Compound; Case; Method; Remark; Result
amorphous Al2O3 between TaN(001) electrodes with 4.8 more O per nm²; "interstitial O (2.0 Å into the amorphous Al2O3 from the electrode's outer plane; nearest its centre are O at 0.0 Å, Ta at 1.8 Å and Al at 1.9 Å) in a stack"; PBEsol on r²SCAN geometries; "atoms' shifts narrowly missed their lab check; one small model of the interface; the stack has a lower, rebuilt form; includes a wider rearrangement of the stack; atoms move off their sites"; "defect-induced N 1s XPS binding energy shift in the initial-state approximation, averaged over 2 atoms located 3.0 Å from the center of the defect -0.05 eV; initial-state contribution to the defect-induced O 1s binding-energy shift of an atom 3.0 Å from the defect's center 0.10 eV; initial-state contribution to the defect-induced Al 2p binding-energy shift of an atom 3.1 Å from the defect's center -0.24 eV; defect-induced initial-state O 1s binding-energy shift for one atom 3.1 Å from the defect center (3rd highest value among 3 site types at that distance) -0.41 eV; initial-state O 1s BE shift due to the defect for the atom with the 2nd highest of 3 distinct values 3.1 Å from its center -0.01 eV; defect-induced initial-state O 1s binding-energy shift for one atom 3.1 Å from the defect center (highest value among 3 site types at that distance) 0.34 eV"
Si2N2O-on-silicon system with (001) substrate orientation; "O vacancy (charge +2; 2.8 Å into the amorphous Si2N2O from the interface; nearest its centre are O at 2.1 Å, O at 2.2 Å and Si at 2.6 Å) in a stack"; PBEsol on HSE06 geometries; "atoms' shifts narrowly missed their lab check; one small model of the interface"; "defect-induced N 1s XPS binding energy shift in the initial-state approximation, averaged over 2 atoms located 3.1 Å from the center of the defect 0.66 eV; initial-state contribution to the defect-induced N 1s binding-energy shift of an atom 3.2 Å from the defect's center 0.70 eV; initial-state contribution to the defect-induced O 1s binding-energy shift of an atom 3.2 Å from the defect's center 0.61 eV; initial-state contribution to the defect-induced N 1s binding-energy shift of an atom 3.3 Å from the defect's center 0.88 eV; initial-state contribution to the defect-induced O 1s binding-energy shift of an atom 3.3 Å from the defect's center 1.05 eV; initial-state Si 2p core-level shift (CLS) in binding energy due to the defect for a single atom at 3.4 Å from its centre (lower in value of 2 inequivalent sites there) 0.55 eV"